vdW-DF-cx run on L12 Co3V, palladium substitutional on cobalt (Pd(Co)), 1 in 24 (remark: doubtful: it includes the strain energy of another functional's geometry) finished: substitution energy E_sub = 0.46 eV
r2SCAN+SOC run on GeTi (Cmcm, #63), (0 0 1) surface plane, 16.5 Å film (remark: doubtful: it includes the strain energy of another functional's geometry) finished: γ_surf = 1.50 J/m2
PBEsol+D3 run on La4O (Pm-3m, #221), fluorine substitutional on oxygen (FO), 25% F finished: N(E) within ~0.4 eV of EF = 1.043 states/eV per atom
SCAN+rVV10 run on NaHCN2 (Pbcm, #57), neutral nitrogen monovacancy (VN) (3-fold site), 40-atom cell finished: calculated E_gap (HOMO-LUMO) = 1.748 eV
r²SCAN run on Au4NiY5 (P4/mmm, #123), (1 1 0) surface plane, 9.9 Å film finished: workfunction = 3.30 eV
HSE run on Cd2CuGaTe4 (I-42m, #121), indium substitutional on cadmium (InCd), 1 in 8 finished: substitution energy E_sub = 1.24 eV
TM run on B2CLa (R-3m, #166), neutral boron-on-carbon antisite defect (BC), 48-atom cell finished: N(E) within ~0.4 eV of EF = 0.303 states/eV per atom
DFT-LDA run on CoGaGe (P4/nmm, #129), (1 0 0) surface plane, 11.8 Å film finished: N(E) within ~0.2 eV of EF = 0.465 states/eV per atom, maximum local spin moment = 0.000 μB, DOS spin polarization near EF = 7.80 %
HSEsol run on La4Ni3Sb8 (Fmm2), Ga substituting for Sb (site 3 of 3), 1 in 16 finished: N(E) within ~0.4 eV of EF = 0.361 states/eV per atom
SevenNet-l3i5 (machine-learned potential) run on Ag4Cu4PtRu5 (P-1, #2) finished: ΔHf = 0.22 eV per atom
HSE run on In3GaAl4N8 (Pm), neutral In interstitial, 32-atom cell, from the pure elements (remark: doubtful: it includes the strain energy of another functional's geometry) finished: formation energy = 8.25 eV
HSE run on Pt (platinum), (111) slab, about 9 Å thick, with Co for the outermost Pt (remark: doubtful: the cells may be in different spin or electronic states, so their differences needn't come from the stated change) finished: workfunction = 4.47 eV